First-principles data

Q: What does rev-vdW-DF2 give for MoF4 adsorbed on the Mo (321) facet (remark: some starts fell apart, so it may be short-lived)?
A: The minimum Mo-Mo bond length between adsorbate and surface is 2.56 Å, the shortest F-Mo distance (adsorbate F, surface Mo) is 2.09 Å and the max. Mo-F bond length (adsorbate) is 2.09 Å.

Task: estimate the rev-vdW-DF2 result for MoNF2 on Mo/N-terminated β-Mo2N(001).
Answer: minimum Mo-Mo bond length between adsorbate and surface 2.73 Å, shortest F-Mo distance (adsorbate F, surface Mo) 2.14 Å, shortest N-Mo distance (adsorbate N, surface Mo) 2.03 Å, intramolecular Mo–F bond length of the adsorbed species 2.03 Å and intramolecular Mo–N bond length of the adsorbed species 1.73 Å